Cu₃Sn (P6₃/mmc) by LDA → density of states within about 0.4 eV of the Fermi level 0.283 states/eV per atom
Ir₂PdZn₄ (I4/mmm), substitutional Pt impurity at the Pd site, 1 of 4 replaced by HISS → density of states within about 0.4 eV of the Fermi level 0.138 states/eV per atom
Y₈Si₅As (I4̄) by r2SCAN+SOC → density of states within about 0.4 eV of the Fermi level 0.580 states/eV per atom
NbCu2Zn3 (P4/mmm), Sn substituting for Zn (14-fold site), 1 in 12 by r2SCAN+SOC → density of states within about 0.4 eV of the Fermi level 0.325 states/eV per atom
Rh₆Al₂B (Fm3̄m) by optB88-vdW → density of states within about 0.4 eV of the Fermi level 0.741 states/eV per atom
CaRhZn (Pnma) by r2SCAN+rVV10 → density of states within about 0.4 eV of the Fermi level 0.406 states/eV per atom
ZrNbMo (Imma), substitutional W impurity at the Mo site, x_W = 12.5% by PBEsol → density of states within about 0.4 eV of the Fermi level 1.046 states/eV per atom
Ti₂Co₃Ni (R3̄m), substitutional Mn impurity at the Ti site, 1 of 8 replaced by HSE06 (remark: doubtful: the cells may be in different spin or electronic states, so their differences needn't come from the stated change) → density of states within about 0.4 eV of the Fermi level 0.479 states/eV per atom
Sr₂YCu₃O₆ (P4/mmm) by HSE06 → density of states within about 0.4 eV of the Fermi level 0.104 states/eV per atom
Ca₂RuZn₃ (R3̄m), neutral H at an interstitial site, simulation box of 24 atoms by PBEsol → density of states within about 0.4 eV of the Fermi level 0.494 states/eV per atom
In4HgSeTe2 (P2/m), Sb substituting for Hg, 1 in 4 by r2SCAN+SOC → density of states within about 0.4 eV of the Fermi level 0.341 states/eV per atom
Ta₆Ru₇ (R3̄m), neutral Ta monovacancy (16-fold site), simulation box of 52 atoms by HSE06 → density of states within about 0.4 eV of the Fermi level 0.872 states/eV per atom
Ti₃Ag₂ (I4/mmm) by PBEsol → density of states within about 0.4 eV of the Fermi level 1.120 states/eV per atom
Zr₂PbC MAX phase by HISS → density of states within about 0.4 eV of the Fermi level 0.350 states/eV per atom
Sc₂CoAl₈ (P4/mmm), neutral C at an interstitial site, simulation box of 33 atoms by r2SCAN+rVV10 → density of states within about 0.4 eV of the Fermi level 0.287 states/eV per atom
Nb₁₀Si₇ (P3̄1m), neutral Nb monovacancy (site 2 of 3), simulation box of 34 atoms by r2SCAN+SOC (remark: doubtful: the average over energy may be far from the value at the Fermi level itself, and can even change the other way) → density of states within about 0.4 eV of the Fermi level 0.473 states/eV per atom
ScTiNi (Pnma), substitutional Ta impurity at the Sc site, 1 of 8 replaced by vdW-DF-cx → density of states within about 0.4 eV of the Fermi level 0.857 states/eV per atom
Zr3Ag3S8 (R-3m), Sn substituting for Zr, 1 in 6 by HSE12s (remark: doubtful: the cells may differ in a second way, such as a distortion that only some of them made, so their differences needn't come from the stated change) → density of states within about 0.4 eV of the Fermi level 0.186 states/eV per atom
Hf₂FeSi₂ (C2/m), substitutional As impurity at the Si site (next to 1 Fe, 7 Hf and 1 Si), 1 of 12 replaced by HSE06 → density of states within about 0.4 eV of the Fermi level 0.341 states/eV per atom
Pd₁₃Cu₃ (Amm2) by HSE06 → density of states within about 0.4 eV of the Fermi level 0.926 states/eV per atom
Cr₂Hf₂C₃ (P1̄) by HSE06 → density of states within about 0.4 eV of the Fermi level 0.397 states/eV per atom
Sc₂BiS (R3̄m), substitutional Se impurity at the S site, 1 of 7 replaced by r2SCAN → density of states within about 0.4 eV of the Fermi level 0.480 states/eV per atom
VRh3 (Pm-3m), Zr substituting for V, 1 in 8 by PBEsol → density of states within about 0.4 eV of the Fermi level 0.733 states/eV per atom
PtSSe (C2/m), Bi substituting for Se (site 1 of 2), 1 in 8 by rVV10 (remark: doubtful: it relaxed to a cell whose proportions differ from the given one's by over 8%) → density of states within about 0.4 eV of the Fermi level 0.264 states/eV per atom
Fe₆Co₂PtNi (P4mm) by HSE06 → density of states within about 0.4 eV of the Fermi level 0.292 states/eV per atom, spin polarisation near the Fermi level -30.36 %, largest spin moment on one atom 3.467 μB
Y3Sc2 (R-3m) by r2SCAN → density of states within about 0.4 eV of the Fermi level 1.617 states/eV per atom
ZrTa2 (Fd-3m), neutral Zr-on-Ta antisite, 24-atom cell by LDA → density of states within about 0.4 eV of the Fermi level 1.711 states/eV per atom
Ti₃Ni₁₃ (P6̄m2) by LDA → density of states within about 0.4 eV of the Fermi level 1.148 states/eV per atom, spin polarisation near the Fermi level -9.13 %, largest spin moment on one atom 0.269 μB
Pd₃Ni₃GeSi₅ (P4mm), substitutional Fe impurity at the Ni site (site 2 of 3), 1 of 12 replaced by r2SCAN → density of states within about 0.4 eV of the Fermi level 0.245 states/eV per atom
Ru₃Ga (P6₃/mmc) by HSE06 (remark: doubtful: the average over energy may be far from the value at the Fermi level itself, and can even change the other way) → density of states within about 0.4 eV of the Fermi level 0.962 states/eV per atom
Hf₃Sn₂Se₅Te₅ (P1), neutral Te self-interstitial, simulation box of 30 atoms by HSEsol → density of states within about 0.4 eV of the Fermi level 0.213 states/eV per atom
Pt₃Ni₅Ge₅Si₃ (Cm) by LDA → density of states within about 0.4 eV of the Fermi level 0.327 states/eV per atom